First-principles data

Task: estimate the AM05 result for the NbZrN$_{2}$(11$\bar{2}$0) surface [P$\bar{6}$m2, #187] (thickness t = 9.1 Å).
Answer: density of states N(E) averaged over approximately E$_{F}$ ± 0.2 eV 0.552 states/eV per atom

Task: estimate the BLYP result for the B20 MnSi(001) surface [P2$_{1}$3, #198] (thickness t = 6.7 Å).
Answer: density of states N(E) averaged over approximately E$_{F}$ ± 0.2 eV 0.571 states/eV per atom, spin polarization ratio near the Fermi energy -42.13 % and maximum site-projected spin moment 2.837 μB

Q: What does DFT-LDA give for the (010) surface of TaFeP [Pnma] (5.3 Å film) (remark: doubtful)?
A: The density of states N(E) averaged over approximately E$_{F}$ ± 0.2 eV is 0.905 states/eV per atom.

Task: estimate the DFT (PBEsol) result for the (010) surface of W2GeSi3 [Cmmm] (11.9 Å film).
Answer: density of states N(E) averaged over approximately E$_{F}$ ± 0.2 eV 0.472 states/eV per atom

Task: estimate the DFT (PBE) result for Zr2SiGe [Pmn21].
Answer: density of states N(E) averaged over approximately E$_{F}$ ± 0.2 eV 0.237 states/eV per atom

Q: What does DFT (PBE) give for hexagonal close-packed Rh?
A: The density of states N(E) averaged over approximately E$_{F}$ ± 0.2 eV is 1.736 states/eV per atom and the ⟨v$_{F}$⟩ is 3.894 10⁵ m/s.

Q: What does vdW-DF-C09 give for the (10-10) surface of HfN [P63/mmc] (10.8 Å film)?
A: The density of states N(E) averaged over approximately E$_{F}$ ± 0.2 eV is 0.369 states/eV per atom.

Q: What does r2SCAN meta-GGA give for the TiHf$_{2}$C$_{3}$(010) surface [Immm, #71] (thickness t = 4.5 Å) (remark: doubtful: the k-mesh, or the interpolation on it, may be too coarse)?
A: The density of states N(E) averaged over approximately E$_{F}$ ± 0.2 eV is 0.104 states/eV per atom.

Q: What does DFT (PBE) give for the W$_{4}$Ti(0001) surface [R$\bar{3}$m, #166] (thickness t = 4.6 Å)?
A: The density of states N(E) averaged over approximately E$_{F}$ ± 0.2 eV is 1.334 states/eV per atom.

Task: estimate the DFT (PBEsol) result for the (11-20) surface of delta′-NbN [P63/mmc] (8.9 Å film).
Answer: density of states N(E) averaged over approximately E$_{F}$ ± 0.2 eV 0.414 states/eV per atom

Task: estimate the r2SCAN meta-GGA result for the (010) surface of HfWO4 [Cmmm] (14.0 Å film).
Answer: density of states N(E) averaged over approximately E$_{F}$ ± 0.2 eV 0.706 states/eV per atom

Q: What does DFT-LDA give for SnVSe$_{4}$ [P2/m, #10]?
A: The density of states N(E) averaged over approximately E$_{F}$ ± 0.2 eV is 0.570 states/eV per atom, the spin polarization ratio near the Fermi energy is 29.84 % and the maximum site-projected spin moment is 0.754 μB.

Q: What does DFT-LDA give for the NbTaCN(11$\bar{2}$0) surface [P3m1, #156] (thickness t = 4.5 Å)?
A: The density of states N(E) averaged over approximately E$_{F}$ ± 0.2 eV is 0.641 states/eV per atom.

Task: estimate the DFT (PBEsol) result for the RuVSi(110) surface [F$\bar{4}$3m, #216] (thickness t = 8.0 Å).
Answer: density of states N(E) averaged over approximately E$_{F}$ ± 0.2 eV 1.240 states/eV per atom

Q: What does rSCAN give for the rock-salt InN(001) surface [Fm$\bar{3}$m, #225] (thickness t = 11.8 Å) (remark: doubtful)?
A: The density of states N(E) averaged over approximately E$_{F}$ ± 0.2 eV is 0.042 states/eV per atom.

Q: What does DFT (PBE) give for the orthorhombic FeB$_{4}$(010) surface (thickness t = 5.3 Å) (remark: doubtful)?
A: The density of states N(E) averaged over approximately E$_{F}$ ± 0.2 eV is 0.502 states/eV per atom.

Task: estimate the r2SCAN meta-GGA result for an isolated sheet of ReMo$_{4}$S$_{10}$ [Cm, #8] (number of layers: 2).
Answer: density of states N(E) averaged over approximately E$_{F}$ ± 0.2 eV 0.362 states/eV per atom

Task: estimate the DFT (PBEsol) result for tetragonal Fe$_{2}$As.
Answer: density of states N(E) averaged over approximately E$_{F}$ ± 0.2 eV 0.952 states/eV per atom, spin polarization ratio near the Fermi energy -71.39 % and maximum site-projected spin moment 2.495 μB
When it is measured, the ordered moment is 1.28 μB (Cu2Sb type, for Fe, M(I) site).

Task: estimate the AM05 result for the NiPdGeSi(010) surface [P2$_{1}$/m, #11] (thickness t = 5.2 Å).
Answer: density of states N(E) averaged over approximately E$_{F}$ ± 0.2 eV 0.651 states/eV per atom

Q: What does DFT (PBE) give for the AlMn$_{2}$Sb(100) surface [P2$_{1}$, #4] (thickness t = 9.9 Å)?
A: The density of states N(E) averaged over approximately E$_{F}$ ± 0.2 eV is 0.708 states/eV per atom, the spin polarization ratio near the Fermi energy is -41.79 % and the maximum site-projected spin moment is 3.255 μB.

Task: estimate the DFT (PBEsol) result for the Co$_{6}$Ir(10$\bar{1}$1) surface [R$\bar{3}$, #148] (thickness t = 12.5 Å).
Answer: density of states N(E) averaged over approximately E$_{F}$ ± 0.2 eV 1.401 states/eV per atom, spin polarization ratio near the Fermi energy -42.74 % and maximum site-projected spin moment 1.951 μB

Q: What does WC give for the ordered PtGe$_{0.5}$Si$_{0.5}$(010) surface [Pmc2$_{1}$, #26] (thickness t = 12.1 Å)?
A: The density of states N(E) averaged over approximately E$_{F}$ ± 0.2 eV is 0.448 states/eV per atom.

Task: estimate the RPBE result for an isolated sheet of Mo$_{2}$WNbS$_{8}$ [Pm, #6] (thickness 1 layer).
Answer: density of states N(E) averaged over approximately E$_{F}$ ± 0.2 eV 0.307 states/eV per atom

Task: estimate the DFT (PBE) result for the (10-11) surface of Ge2Sn [P-3m1] (10.5 Å film, hydrogen-capped).
Answer: density of states N(E) averaged over approximately E$_{F}$ ± 0.2 eV 0.040 states/eV per atom